[rev-vdW-DF2//r²SCAN+rVV10] a-SiO₂ with an OH site density of 4.1 sites/nm², (tert-butylimido)tris(dimethylamido)tantalum adsorbed on a full inhibitor layer of (dimethylamino)trimethylsilane (bound by SiMe3(NMe2) + H* → SiC3H9* + C2H7N; 2.8 per nm²), less one molecule per cell,, lateral cell area: 1.45 nm² (remark: not checked against measurements; one patch of a glass that a learned potential made; the slab has a lower form): molecular adsorption energy (negative if bound) = -0.69 eV
[rev-vdW-DF2//r²SCAN+rVV10] aminated m-HfO₂(001) with 3.8 bridging NH₂/nm² and 3.8 bridging OH/nm², HfCl4 adsorbed on a full inhibitor layer of aniline (bound by aniline + NH2* → C6H6N* + NH3; 3.8 per nm²), lateral cell area: 1.06 nm² (remark: not checked against measurements; the slab has a lower form): molecular adsorption energy (negative if bound) = -0.47 eV
[r²SCAN+rVV10] TiN(111) with F adsorbed at full coverage in the would-be N positions of the next layer, MoOCl4 adsorbed, lateral cell area: 0.93 nm² (remark: not checked against measurements; includes a rearrangement of the surface): molecular adsorption energy (negative if bound) = -1.31 eV